Calculated properties

Within PBEsol, a Fe substitutional on Sc (site 3 of 3) in B-type Sc$_{2}$O$_{3}$ (substituted fraction x = 1/12) is found to have a M$_{tot}$ per cell of 5 μ_B and a highest spin moment of any atom of 3.781 μ_B. A Sn substitutional on Si in ZrSiP$_{2}$ (No. 6) (doped with 14.3% tin) was studied in r2SCAN, where its near-Fermi-level density of states (DOS, window half-width ≈ 0.4 eV) equals 0.073 states/eV per atom.